Relaxed structures from a DFT study of an ordered alloy with B on 1 of 4 Al sites in AlN (P63mc); wurtzite structure, neutral Al3BN4 cell of symmetry Cm, B fills whole (0001) planes, in tension along [0001]

They can include metastable forms, forms that only their symmetry keeps from distorting, and reference structures, such as a clean host or a free molecule. Many lattices were held, and may come from another functional.

The crystal with its guest (Al3BN4), relaxed in r2SCAN with its tensile strain held at 1% and its other strains free:
{"group": "Cm", "cell": {"a": 5.501, "b": 2.87, "c": 9.818, "beta": 95.65}, "sites": [["Al", "2a", 0.1241, 0.5, 0.2376], ["Al", "2a", 0.2131, 0.5, 0.7591], ["Al", "2a", 0.3388, 0, 0.4987], ["B", "2a", 0.261, 0, 0.0164], ["N", "2a", 0.1486, 0.5, 0.4292], ["N", "2a", 0.2461, 0.5, 0.9516], ["N", "2a", 0.2902, 0, 0.171], ["N", "2a", 0.3781, 0, 0.6904]]}

The crystal with its guest (Al3BN4), relaxed in r2SCAN with its tensile strain held at 2.5% and its other strains free:
{"group": "Cm", "cell": {"a": 5.492, "b": 2.864, "c": 9.964, "beta": 96.45}, "sites": [["Al", "2a", 0.1204, 0.5, 0.238], ["Al", "2a", 0.2185, 0.5, 0.76], ["Al", "2a", 0.3396, 0, 0.4992], ["B", "2a", 0.2582, 0, 0.0165], ["N", "2a", 0.1477, 0.5, 0.4287], ["N", "2a", 0.2497, 0.5, 0.9515], ["N", "2a", 0.2844, 0, 0.1701], ["N", "2a", 0.3815, 0, 0.69]]}

The crystal with its guest (Al3BN4), relaxed in r2SCAN with its tensile strain held at 5% and its other strains free:
{"group": "Cm", "cell": {"a": 5.477, "b": 2.856, "c": 10.207, "beta": 97.63}, "sites": [["Al", "2a", 0.1172, 0.5, 0.2385], ["Al", "2a", 0.2247, 0.5, 0.7611], ["Al", "2a", 0.3412, 0, 0.4998], ["B", "2a", 0.2539, 0, 0.0165], ["N", "2a", 0.1471, 0.5, 0.428], ["N", "2a", 0.2532, 0.5, 0.9517], ["N", "2a", 0.2781, 0, 0.1687], ["N", "2a", 0.3847, 0, 0.6897]]}

The crystal with its guest (Al3BN4), relaxed in r2SCAN with its tensile strain held at 7.5% and its other strains free:
{"group": "Cm", "cell": {"a": 5.467, "b": 2.849, "c": 10.45, "beta": 98.74}, "sites": [["Al", "2a", 0.1154, 0.5, 0.2383], ["Al", "2a", 0.2292, 0.5, 0.7619], ["Al", "2a", 0.3426, 0, 0.5003], ["B", "2a", 0.2509, 0, 0.0166], ["N", "2a", 0.1465, 0.5, 0.4274], ["N", "2a", 0.2553, 0.5, 0.9522], ["N", "2a", 0.2736, 0, 0.1677], ["N", "2a", 0.3865, 0, 0.6897]]}

The crystal with its guest (Al3BN4), relaxed in r2SCAN with its tensile strain held at 10% and its other strains free:
{"group": "Cm", "cell": {"a": 5.457, "b": 2.845, "c": 10.693, "beta": 99.72}, "sites": [["Al", "2a", 0.1157, 0.5, 0.2378], ["Al", "2a", 0.2318, 0.5, 0.7625], ["Al", "2a", 0.3438, 0, 0.5003], ["B", "2a", 0.2483, 0, 0.0166], ["N", "2a", 0.1464, 0.5, 0.427], ["N", "2a", 0.2554, 0.5, 0.953], ["N", "2a", 0.2717, 0, 0.1668], ["N", "2a", 0.387, 0, 0.69]]}

The crystal with its guest (Al3BN4), relaxed in r2SCAN with its tensile strain held at 12.5% and its other strains free:
{"group": "Cm", "cell": {"a": 5.447, "b": 2.842, "c": 10.936, "beta": 100.62}, "sites": [["Al", "2a", 0.1546, 0.5, 0.5001], ["Al", "2a", 0.2664, 0, 0.2373], ["Al", "2a", 0.3846, 0, 0.7631], ["B", "2a", 0.2549, 0.5, 0.9835], ["N", "2a", 0.113, 0.5, 0.3094], ["N", "2a", 0.2302, 0.5, 0.8336], ["N", "2a", 0.2433, 0, 0.0457], ["N", "2a", 0.3529, 0, 0.5731]]}

The crystal with its guest (Al3BN4), relaxed in r2SCAN with its tensile strain held at 15% and its other strains free:
{"group": "Cm", "cell": {"a": 5.445, "b": 2.84, "c": 11.179, "beta": 101.55}, "sites": [["Al", "2a", 0.1157, 0.5, 0.2355], ["Al", "2a", 0.2355, 0.5, 0.7622], ["Al", "2a", 0.3459, 0, 0.4989], ["B", "2a", 0.2426, 0, 0.0161], ["N", "2a", 0.1465, 0.5, 0.4274], ["N", "2a", 0.2574, 0.5, 0.9561], ["N", "2a", 0.2687, 0, 0.1662], ["N", "2a", 0.3878, 0, 0.6916]]}

The crystal with its guest (Al3BN4), relaxed in r2SCAN with its tensile strain held at 20% and its other strains free:
{"group": "Cm", "cell": {"a": 5.445, "b": 2.842, "c": 11.665, "beta": 102.35}, "sites": [["Al", "2a", 0.1514, 0.5, 0.5065], ["Al", "2a", 0.2646, 0, 0.2417], ["Al", "2a", 0.3849, 0, 0.7702], ["B", "2a", 0.2616, 0.5, 0.9846], ["N", "2a", 0.1116, 0.5, 0.3042], ["N", "2a", 0.2314, 0.5, 0.8318], ["N", "2a", 0.2424, 0, 0.0373], ["N", "2a", 0.352, 0, 0.5698]]}

The crystal with its guest (Al3BN4), relaxed in r2SCAN with its tensile strain held at 18.75% and its other strains free:
{"group": "Cm", "cell": {"a": 5.446, "b": 2.84, "c": 11.543, "beta": 102.38}, "sites": [["Al", "2a", 0.1154, 0.5, 0.2317], ["Al", "2a", 0.2361, 0.5, 0.7597], ["Al", "2a", 0.3478, 0, 0.4953], ["B", "2a", 0.2393, 0, 0.0156], ["N", "2a", 0.1469, 0.5, 0.4292], ["N", "2a", 0.2581, 0.5, 0.9607], ["N", "2a", 0.2681, 0, 0.1674], ["N", "2a", 0.3882, 0, 0.6945]]}

The crystal with its guest (Al3BN4), relaxed in r2SCAN with its tensile strain held at 17.5% and its other strains free:
{"group": "Cm", "cell": {"a": 5.443, "b": 2.84, "c": 11.422, "beta": 102.0}, "sites": [["Al", "2a", 0.1522, 0.5, 0.5035], ["Al", "2a", 0.2643, 0, 0.2395], ["Al", "2a", 0.3847, 0, 0.767], ["B", "2a", 0.2601, 0.5, 0.9839], ["N", "2a", 0.112, 0.5, 0.3067], ["N", "2a", 0.2318, 0.5, 0.833], ["N", "2a", 0.2424, 0, 0.0407], ["N", "2a", 0.3524, 0, 0.5716]]}

The crystal with its guest (Al3BN4), relaxed in PBEsol with its tensile strain held at 1% and its other strains free:
{"group": "Cm", "cell": {"a": 5.512, "b": 2.873, "c": 9.843, "beta": 95.62}, "sites": [["Al", "2a", 0.1243, 0.5, 0.2374], ["Al", "2a", 0.2124, 0.5, 0.7595], ["Al", "2a", 0.3388, 0, 0.4988], ["B", "2a", 0.2616, 0, 0.0162], ["N", "2a", 0.148, 0.5, 0.4291], ["N", "2a", 0.2459, 0.5, 0.9522], ["N", "2a", 0.2909, 0, 0.1704], ["N", "2a", 0.3782, 0, 0.6905]]}

The crystal with its guest (Al3BN4), relaxed in PBEsol with its tensile strain held at 2.5% and its other strains free:
{"group": "Cm", "cell": {"a": 5.5, "b": 2.866, "c": 9.989, "beta": 96.56}, "sites": [["Al", "2a", 0.1195, 0.5, 0.2379], ["Al", "2a", 0.2194, 0.5, 0.7603], ["Al", "2a", 0.3398, 0, 0.4994], ["B", "2a", 0.2577, 0, 0.0162], ["N", "2a", 0.147, 0.5, 0.4285], ["N", "2a", 0.2503, 0.5, 0.9521], ["N", "2a", 0.2835, 0, 0.1694], ["N", "2a", 0.3827, 0, 0.6901]]}

The crystal with its guest (Al3BN4), relaxed in PBEsol with its tensile strain held at 5% and its other strains free:
{"group": "Cm", "cell": {"a": 5.482, "b": 2.857, "c": 10.233, "beta": 97.91}, "sites": [["Al", "2a", 0.1152, 0.5, 0.2383], ["Al", "2a", 0.2273, 0.5, 0.7617], ["Al", "2a", 0.3416, 0, 0.5001], ["B", "2a", 0.2526, 0, 0.0164], ["N", "2a", 0.146, 0.5, 0.4276], ["N", "2a", 0.2549, 0.5, 0.9522], ["N", "2a", 0.2755, 0, 0.1679], ["N", "2a", 0.387, 0, 0.6897]]}

The crystal with its guest (Al3BN4), relaxed in PBEsol with its tensile strain held at 7.5% and its other strains free:
{"group": "Cm", "cell": {"a": 5.468, "b": 2.851, "c": 10.477, "beta": 99.14}, "sites": [["Al", "2a", 0.1141, 0.5, 0.2381], ["Al", "2a", 0.2318, 0.5, 0.7626], ["Al", "2a", 0.3435, 0, 0.5006], ["B", "2a", 0.2487, 0, 0.0164], ["N", "2a", 0.1455, 0.5, 0.4269], ["N", "2a", 0.2566, 0.5, 0.9528], ["N", "2a", 0.2714, 0, 0.1666], ["N", "2a", 0.3885, 0, 0.6898]]}

The crystal with its guest (Al3BN4), relaxed in PBEsol with its tensile strain held at 10% and its other strains free:
{"group": "Cm", "cell": {"a": 5.452, "b": 2.847, "c": 10.72, "beta": 100.19}, "sites": [["Al", "2a", 0.1149, 0.5, 0.2376], ["Al", "2a", 0.2345, 0.5, 0.7634], ["Al", "2a", 0.3451, 0, 0.5007], ["B", "2a", 0.2453, 0, 0.0166], ["N", "2a", 0.1456, 0.5, 0.4264], ["N", "2a", 0.2566, 0.5, 0.9538], ["N", "2a", 0.2695, 0, 0.1657], ["N", "2a", 0.3885, 0, 0.69]]}

The crystal with its guest (Al3BN4), relaxed in PBEsol with its tensile strain held at 12.5% and its other strains free:
{"group": "Cm", "cell": {"a": 5.442, "b": 2.843, "c": 10.964, "beta": 101.34}, "sites": [["Al", "2a", 0.1146, 0.5, 0.2369], ["Al", "2a", 0.2371, 0.5, 0.7639], ["Al", "2a", 0.3471, 0, 0.5004], ["B", "2a", 0.2413, 0, 0.0165], ["N", "2a", 0.146, 0.5, 0.4261], ["N", "2a", 0.2585, 0.5, 0.9549], ["N", "2a", 0.2668, 0, 0.1648], ["N", "2a", 0.3886, 0, 0.6904]]}

The crystal with its guest (Al3BN4), relaxed in PBEsol with its tensile strain held at 15% and its other strains free:
{"group": "Cm", "cell": {"a": 5.431, "b": 2.842, "c": 11.208, "beta": 102.4}, "sites": [["Al", "2a", 0.1517, 0.5, 0.5004], ["Al", "2a", 0.2612, 0, 0.2363], ["Al", "2a", 0.3845, 0, 0.7644], ["B", "2a", 0.2623, 0.5, 0.9836], ["N", "2a", 0.1117, 0.5, 0.3088], ["N", "2a", 0.2343, 0.5, 0.8355], ["N", "2a", 0.2406, 0, 0.0432], ["N", "2a", 0.3537, 0, 0.5738]]}

The crystal with its guest (Al3BN4), relaxed in PBEsol with its tensile strain held at 20% and its other strains free:
{"group": "Cm", "cell": {"a": 5.418, "b": 2.847, "c": 11.629, "beta": 102.76}, "sites": [["Al", "2a", 0.0209, 0, 0.7611], ["Al", "2a", 0.1139, 0.5, 0.2306], ["Al", "2a", 0.1418, 0, 0.4951], ["B", "2a", 0.2879, 0.5, 0.0165], ["N", "2a", 0.2021, 0, 0.9633], ["N", "2a", 0.2791, 0.5, 0.4277], ["N", "2a", 0.3075, 0, 0.6947], ["N", "2a", 0.4008, 0.5, 0.1652]]}

The crystal with its guest (Al3BN4), relaxed in PBEsol with its tensile strain held at 17.5% and its other strains free:
{"group": "Cm", "cell": {"a": 5.423, "b": 2.844, "c": 11.451, "beta": 103.26}, "sites": [["Al", "2a", 0.1493, 0.5, 0.5024], ["Al", "2a", 0.26, 0, 0.2375], ["Al", "2a", 0.3842, 0, 0.7665], ["B", "2a", 0.267, 0.5, 0.9834], ["N", "2a", 0.1118, 0.5, 0.3074], ["N", "2a", 0.2355, 0.5, 0.8353], ["N", "2a", 0.2394, 0, 0.0401], ["N", "2a", 0.3528, 0, 0.5733]]}

The crystal with its guest (Al3BN4), relaxed in PBEsol with its tensile strain held at 22.5% and its other strains free:
{"group": "Cm", "cell": {"a": 5.415, "b": 2.852, "c": 11.788, "beta": 101.64}, "sites": [["Al", "2a", 0.0191, 0, 0.759], ["Al", "2a", 0.1101, 0.5, 0.2266], ["Al", "2a", 0.1355, 0, 0.4913], ["B", "2a", 0.292, 0.5, 0.0163], ["N", "2a", 0.2052, 0, 0.9677], ["N", "2a", 0.2789, 0.5, 0.4292], ["N", "2a", 0.311, 0, 0.6978], ["N", "2a", 0.4022, 0.5, 0.1661]]}

The crystal with its guest (Al3BN4), relaxed in RPBE with its tensile strain held at 1% and its other strains free:
{"group": "Cm", "cell": {"a": 5.585, "b": 2.9, "c": 9.945, "beta": 95.76}, "sites": [["Al", "2a", 0.1235, 0.5, 0.2374], ["Al", "2a", 0.2141, 0.5, 0.7593], ["Al", "2a", 0.3386, 0, 0.4987], ["B", "2a", 0.2607, 0, 0.0165], ["N", "2a", 0.1479, 0.5, 0.4291], ["N", "2a", 0.2465, 0.5, 0.9519], ["N", "2a", 0.2894, 0, 0.1705], ["N", "2a", 0.3792, 0, 0.6905]]}

The crystal with its guest (Al3BN4), relaxed in RPBE with its tensile strain held at 2.5% and its other strains free:
{"group": "Cm", "cell": {"a": 5.574, "b": 2.894, "c": 10.093, "beta": 96.5}, "sites": [["Al", "2a", 0.1205, 0.5, 0.2378], ["Al", "2a", 0.2189, 0.5, 0.7602], ["Al", "2a", 0.3395, 0, 0.4993], ["B", "2a", 0.2579, 0, 0.0165], ["N", "2a", 0.1473, 0.5, 0.4286], ["N", "2a", 0.2494, 0.5, 0.9518], ["N", "2a", 0.2844, 0, 0.1696], ["N", "2a", 0.3821, 0, 0.6902]]}

The crystal with its guest (Al3BN4), relaxed in RPBE with its tensile strain held at 5% and its other strains free:
{"group": "Cm", "cell": {"a": 5.56, "b": 2.885, "c": 10.339, "beta": 97.61}, "sites": [["Al", "2a", 0.117, 0.5, 0.2381], ["Al", "2a", 0.2251, 0.5, 0.7614], ["Al", "2a", 0.3408, 0, 0.4999], ["B", "2a", 0.2541, 0, 0.0167], ["N", "2a", 0.1465, 0.5, 0.4278], ["N", "2a", 0.2529, 0.5, 0.9521], ["N", "2a", 0.2781, 0, 0.1682], ["N", "2a", 0.3854, 0, 0.6899]]}

The crystal with its guest (Al3BN4), relaxed in RPBE with its tensile strain held at 7.5% and its other strains free:
{"group": "Cm", "cell": {"a": 5.547, "b": 2.88, "c": 10.585, "beta": 98.54}, "sites": [["Al", "2a", 0.1169, 0.5, 0.2379], ["Al", "2a", 0.228, 0.5, 0.7623], ["Al", "2a", 0.3422, 0, 0.5003], ["B", "2a", 0.2514, 0, 0.0167], ["N", "2a", 0.1464, 0.5, 0.4272], ["N", "2a", 0.2534, 0.5, 0.9527], ["N", "2a", 0.2756, 0, 0.167], ["N", "2a", 0.3861, 0, 0.6899]]}

The crystal with its guest (Al3BN4), relaxed in RPBE with its tensile strain held at 10% and its other strains free:
{"group": "Cm", "cell": {"a": 5.537, "b": 2.875, "c": 10.831, "beta": 99.52}, "sites": [["Al", "2a", 0.1159, 0.5, 0.2373], ["Al", "2a", 0.2311, 0.5, 0.7627], ["Al", "2a", 0.3434, 0, 0.5002], ["B", "2a", 0.2486, 0, 0.0167], ["N", "2a", 0.1464, 0.5, 0.4268], ["N", "2a", 0.255, 0.5, 0.9537], ["N", "2a", 0.2726, 0, 0.1662], ["N", "2a", 0.3871, 0, 0.6903]]}

The crystal with its guest (Al3BN4), relaxed in RPBE with its tensile strain held at 12.5% and its other strains free:
{"group": "Cm", "cell": {"a": 5.533, "b": 2.872, "c": 11.077, "beta": 100.46}, "sites": [["Al", "2a", 0.1158, 0.5, 0.2359], ["Al", "2a", 0.2331, 0.5, 0.7627], ["Al", "2a", 0.3448, 0, 0.4996], ["B", "2a", 0.2454, 0, 0.0168], ["N", "2a", 0.1467, 0.5, 0.4268], ["N", "2a", 0.2556, 0.5, 0.9552], ["N", "2a", 0.271, 0, 0.1659], ["N", "2a", 0.3876, 0, 0.6911]]}

The crystal with its guest (Al3BN4), relaxed in RPBE with its tensile strain held at 15% and its other strains free:
{"group": "Cm", "cell": {"a": 5.529, "b": 2.87, "c": 11.324, "beta": 101.21}, "sites": [["Al", "2a", 0.154, 0.5, 0.5018], ["Al", "2a", 0.2664, 0, 0.238], ["Al", "2a", 0.3836, 0, 0.7657], ["B", "2a", 0.257, 0.5, 0.9833], ["N", "2a", 0.1127, 0.5, 0.3077], ["N", "2a", 0.2294, 0.5, 0.8341], ["N", "2a", 0.2441, 0, 0.0427], ["N", "2a", 0.3529, 0, 0.5727]]}

The crystal with its guest (Al3BN4), relaxed in RPBE with its tensile strain held at 17.5% and its other strains free:
{"group": "Cm", "cell": {"a": 5.528, "b": 2.871, "c": 11.57, "beta": 101.56}, "sites": [["Al", "2a", 0.1533, 0.5, 0.5044], ["Al", "2a", 0.2663, 0, 0.2397], ["Al", "2a", 0.3838, 0, 0.7685], ["B", "2a", 0.2583, 0.5, 0.9835], ["N", "2a", 0.1122, 0.5, 0.3056], ["N", "2a", 0.2293, 0.5, 0.8335], ["N", "2a", 0.244, 0, 0.0394], ["N", "2a", 0.3527, 0, 0.5714]]}

The crystal with its guest (Al3BN4), relaxed in RPBE with its tensile strain held at 20% and its other strains free:
{"group": "Cm", "cell": {"a": 5.535, "b": 2.873, "c": 11.816, "beta": 101.49}, "sites": [["Al", "2a", 0.1152, 0.5, 0.2276], ["Al", "2a", 0.2329, 0.5, 0.7573], ["Al", "2a", 0.3468, 0, 0.4918], ["B", "2a", 0.2414, 0, 0.0164], ["N", "2a", 0.1475, 0.5, 0.4307], ["N", "2a", 0.2556, 0.5, 0.9651], ["N", "2a", 0.2715, 0, 0.1679], ["N", "2a", 0.3891, 0, 0.6972]]}

The crystal with its guest (Al3BN4), relaxed in RPBE with its tensile strain held at 18.75% and its other strains free:
{"group": "Cm", "cell": {"a": 5.535, "b": 2.871, "c": 11.693, "beta": 101.71}, "sites": [["Al", "2a", 0.1154, 0.5, 0.2297], ["Al", "2a", 0.2342, 0.5, 0.7591], ["Al", "2a", 0.3471, 0, 0.494], ["B", "2a", 0.2407, 0, 0.0165], ["N", "2a", 0.1471, 0.5, 0.4294], ["N", "2a", 0.2563, 0.5, 0.9626], ["N", "2a", 0.2704, 0, 0.1671], ["N", "2a", 0.3889, 0, 0.6956]]}

The crystal with its guest (Al3BN4), relaxed in RPBE with its tensile strain held at 16.31% and its other strains free:
{"group": "Cm", "cell": {"a": 5.528, "b": 2.87, "c": 11.453, "beta": 101.37}, "sites": [["Al", "2a", 0.1536, 0.5, 0.5031], ["Al", "2a", 0.2659, 0, 0.239], ["Al", "2a", 0.3842, 0, 0.767], ["B", "2a", 0.2577, 0.5, 0.9832], ["N", "2a", 0.112, 0.5, 0.3069], ["N", "2a", 0.2298, 0.5, 0.8338], ["N", "2a", 0.2439, 0, 0.0408], ["N", "2a", 0.3529, 0, 0.5721]]}
